{"formula": "Sc₃In₃AlN₇", "sg": "R3m", "case": "neutral missing N atom (site 3 of 7), 42-atom cell, from the pure elements", "xc": "PET-MAD-S 1.6 (machine-learned potential)", "formation energy [eV]": 4.31}